Computed values

Q: What does MACE-MPA-0 (machine-learned potential) give for a neutral La vacancy in CaLaPt4Sn2 (P-6m2) (32-atom cell, from the pure elements)?
A: The E<sub>form</sub> is 4.35 eV.

Q: What does DFT-LDA give for neutral interstitial F in Hg<sub>2</sub>Zn<sub>2</sub>Se<sub>3</sub>Te (No. 115) (32 atoms per supercell, pure elements as reference) (remark: doubtful: it includes the strain energy of another functional's geometry)?
A: The E<sub>form</sub> is -2.08 eV.

Q: What does r2SCAN+SOC give for a neutral vacant Pd site (next to 2 Mg, 2 Mo and 8 Pd) in MgMoPd<sub>6</sub> (No. 123) (32 atoms per supercell, pure elements as reference) (remark: doubtful: it includes the strain energy of another functional's geometry)?
A: The E<sub>form</sub> is 1.91 eV.

Q: What does MS-PBEl give for a neutral vacant Ba site (13-fold site) in Ba<sub>5</sub>Bi<sub>2</sub>P (No. 2) (32 atoms per supercell, pure elements as reference) (remark: doubtful: it includes the strain energy of another functional's geometry)?
A: The E<sub>form</sub> is 0.38 eV.

Q: What does PET-MAD-S 1.6 (machine-learned potential) give for a neutral Nb vacancy in Zr3NbCu2 (P4/mmm) (24-atom cell, from the pure elements)?
A: The E<sub>form</sub> is 1.35 eV.

Task: estimate the DFT-LDA result for a neutral Rb-on-K antisite in RbK2H2F (I4/mmm) (30-site supercell, all Δμ = 0 relative to the elemental phases) (remark: doubtful: it includes the strain energy of another functional's geometry).
Answer: E<sub>form</sub> -0.01 eV

Task: estimate the GGA-PBEsol result for a neutral Ir-on-Mn antisite in NbMnRuIr (No. 216) (32 atoms per supercell, pure elements as reference).
Answer: E<sub>form</sub> 0.65 eV

Q: What does HSE06+D3(BJ) give for a neutral vacant Pt site (next to 4 Se and 2 Te) in a sheet of Pt<sub>2</sub>Se<sub>3</sub>Te (24 atoms per supercell, pure elements as reference) (remark: doubtful: it includes the strain energy of another functional's geometry)?
A: The E<sub>form</sub> is 2.82 eV.

Task: estimate the r²SCAN result for a neutral Nb-on-As antisite in TiNbCAs (No. 164) (32 atoms per supercell, pure elements as reference).
Answer: E<sub>form</sub> 4.10 eV

Task: estimate the HSE result for a neutral Se-on-S antisite (site 1 of 2) in MnGa<sub>2</sub>S<sub>2</sub>Se<sub>2</sub> (No. 1) (35 atoms per supercell, pure elements as reference).
Answer: E<sub>form</sub> 0.20 eV

Task: estimate the HSE result for a neutral vacant Ti site (site 2 of 2) in WTi<sub>3</sub>O<sub>8</sub> (No. 12) (36 atoms per supercell, pure elements as reference) (remark: doubtful: it includes the strain energy of another functional's geometry).
Answer: E<sub>form</sub> 3.78 eV

Q: What does HSE give for a neutral W vacancy in WInO4 (Cmmm) (24-atom cell, from the pure elements) (remark: doubtful: it includes the strain energy of another functional's geometry)?
A: The E<sub>form</sub> is 6.56 eV.

Q: What does HSE give for a neutral vacant Sr site in SrLaAuIn (No. 216) (32 atoms per supercell, pure elements as reference) (remark: doubtful: it includes the strain energy of another functional's geometry)?
A: The E<sub>form</sub> is 2.28 eV.

Task: estimate the MS1 result for neutral interstitial C in PdNi<sub>3</sub>Ga<sub>3</sub>Al (No. 146) (32 atoms per supercell, pure elements as reference) (remark: doubtful: it includes the strain energy of another functional's geometry).
Answer: E<sub>form</sub> 3.28 eV

Q: What does r2SCAN+D3(BJ)-ATM+SOC give for a neutral vacant Ge site in LaZn<sub>2</sub>GaGe (No. 129) (40 atoms per supercell, pure elements as reference)?
A: The E<sub>form</sub> is 1.79 eV.

Q: What does r²SCAN give for a neutral vacant Sr site (site 2 of 2) in Sr<sub>4</sub>CaTe<sub>5</sub> (No. 139) (30 atoms per supercell, pure elements as reference)?
A: The E<sub>form</sub> is 6.32 eV.